DFT results

crystal & symmetry & theory & average interband dielectric loss factor ε″ over the 800–2500 nm band \\
\hline
Co1 Ir1 & P4/mmm, no. 123 & r²SCAN & 91 \\
Cu1 K1 S3 Sc1 & P2$_1$/m, no. 11 & r²SCAN & 2.9 \\
Ge2 Nb2 Y1 & I4/mmm, no. 139 & r²SCAN & 19 \\
Ba3 Pd4 Sb4 & C2/m, no. 12 & r²SCAN+rVV10 & 19 \\
Br1 Pd1 Sr2 & P2$_1$/m, no. 11 & r²SCAN+rVV10 & 12 \\
Cu1 Ga1 Pt6 & P4/mmm, no. 123 & r²SCAN & 43 \\
Cu1 Se2 Te1 & Cm, no. 8 & r²SCAN+rVV10 & 12 \\
Hf2 N1 Zn1 & P6$_3$/mmc, no. 194 & r²SCAN & 24 \\